Simulation summary

Q: What does r²SCAN give for Mn4Al5 (space group C2/m, No. 12)?
A: The largest atomic moment is 3.16 μB, the magnetisation is 0.00 T, the size of the spin polarisation at Fermi level is 0.00 % and the lead of parallel spins over the best other order is -59 meV per magnetic atom.

Task: estimate the r²SCAN result for CaN2 (space group I4/mmm, No. 139).
Answer: largest atomic moment 0.25 μB, magnetisation 0.00 T, size of the spin polarisation at Fermi level 0.00 % and lead of parallel spins over the best other order -43 meV per magnetic atom